Simulation summary

hydrolytic cleavage of the gallium–oxygen bond of the Ga2O3 model compound GaF2(H2O)-OGa(OH)2(H2O) by H3O⁺ in aqueous acid, hydrolytic pathway, 1 M etchant, 3 added explicit waters
functional: LC-ωPBE-D3(BJ)/SMD//B3LYP-D4
remark: this method missed its lab check; the change with temperature is unreliable; the metal has fewer neighbors than in many solids, so may react far more easily than its film; the metal may hold too few waters; ωB97M-V's barriers on metals are below measured ones; forms with a further bridge, which can be much lower, were left out
per-bond log10 TST rate (rate in s⁻¹) for 1 M etchant at T = 80 °C: 7.2
per-bond log10 TST rate (rate in s⁻¹) for 1 M etchant at T = 160 °C: 6.4

the gas-phase dissociative ionization e⁻ + SO2Cl → SOCl⁺ + O + 2 e⁻
functional: B2GP-PLYP-D3(BJ)//ωB97X-D3(BJ)
remark: not checked against measurements
0 K thermochemical limit for the reaction: 13.05 eV

Si vacancy near the SiO2/Si(110) interface, site with 4 bonded Si neighbours, 4.7 Å into Si from interface 1
functional: r2SCAN
remark: one site in one model; the same calculation in HSE06 missed its lab check
U_eff (q = -1): 0.34 eV
U_eff (q = -2): 0.52 eV

bare Ir(111), Cl atom (bonded to Hf, and to Ir of the surface; one of 3 alike) of intact adsorbed HfCl4, coverage 0.98 per nm²
functional: r²SCAN ΔSCF on r²SCAN+rVV10 geometries
remark: its lab check passed, but had no case like this
Cl 2p3/2 core-level binding energy relative to EF (calibrated against one experimental peak): 198.34 eV

ionizing electron–Fe(CO)3(OH2) collision in the gas phase that yields the Fe(CO)3 cation, a neutral H2O fragment and 2 free electrons
functional: B2GP-PLYP-D3(BJ)//ωB97X-D3(BJ)
remark: not checked against measurements; spin-contaminated
0 K thermochemical limit for the reaction: 7.62 eV

zinc-blende InP (F-43m, no. 216), scandium atom occupying an indium lattice site, neutral point defects, number density 1·10²⁰ cm⁻³
functional: PBEsol (partly with r²SCAN force constants) + T-matrix and Boltzmann transport
remark: the same calculation in r2SCAN missed its lab check
average phonon-defect scattering rate at 0.5 THz due to the mass difference only: 0.021 ns⁻¹
average phonon-defect scattering rate at 1 THz due to the mass difference only: 0.42 ns⁻¹
average phonon-defect scattering rate at 1.5 THz due to the mass difference only: 3.6 ns⁻¹
average phonon-defect scattering rate at 2 THz due to the mass difference only: 23 ns⁻¹
average phonon-defect scattering rate at 3 THz due to the mass difference only: 36 ns⁻¹

the second transition state in the aqueous cleavage of the Si-O bond of Si-OH at a corner of the cage Si4O6, whose other corners bear H (a cluster model of SiO2) by HF with H3O⁺, 3 further explicit waters, etchant at 1 mol/L, its parts already together, associative path; at this point: H transfer
functional: ωB97M-V/SMD//B3LYP-D4
Si-O WBO (bond to leaving group): 0.60
IAO atomic charge at the Si centre: 1.92 e
IAO charge on the leaving O: -0.73 e

(32-51) twin in hcp Hf
functional: RPBE
remark: not checked against measurements
W_sep: 2.70 J m⁻²

amorphous Al2SiO5 network, one H2 molecule, passing through a ring of 5 Al, 1 Si and 6 O at one periodic cell's bottleneck, centred 1.75 Å from the nearest atom of the undisturbed structure, closest contact 1.90 Å between H of the gas and O of the glass
functional: r²SCAN+rVV10
remark: a learned potential made the glass
distance covered in the barrier-crossing hop: 4.7 Å
maximum displacement of any glass atom between the initial and final states of the hop: 0.2 Å
barrier height of that single hop above the higher of its two minima, at coarser numerical settings: 0.71 eV
activation energy for that single hop out of the deeper well (coarser computational settings): 0.95 eV

amorphous Si3N4 surface with 4.3 NH2 nm⁻² and 4.3 NH nm⁻², reaction [C4H11N]* + HfCl4 → [C4H11N]·HfCl4* at a full inhibitor layer of butylamine (bound by BuNH2 → C4H11N*; 1.7 per nm²), 1.16 nm² supercell
functional: optB88-vdW//r²SCAN+rVV10
remark: not checked against measurements; its edge-sharing tetrahedra may be unusually reactive; one patch of a glass that a learned potential made; the reference layer relaxed to a lower form; the separated products may be too high; the slab has a lower form
ΔE_rxn (separated reactants → separated products): 0.81 eV

Ru(acac)2(CO)2 adsorbed on Ru(0001) precovered with 7.5 H per nm², 1.59 nm² cell, acac: acetylacetonate
functional: rev-vdW-DF2
d_max(Ru-C) within the adsorbate: 2.08 Å

TiAlN2 (I41/amd), F trapped at a vacancy of Al, F next to 1 Al and 2 Ti and 4 N, one Ti atom moved from its own site to a site of Al
functional: r²SCAN+rVV10 on rescaled r²SCAN geometries
remark: not checked against measurements; the lone vacancy reconstructs, with one Ti atom moved from its own site to a site of Al
ZPE-uncorrected E_bind(F_i–vacancy) with attraction taken as positive: 1.43 eV
F–vacancy binding energy (relative to interstitial F, positive for attraction, with r2SCAN ZPE correction): 1.42 eV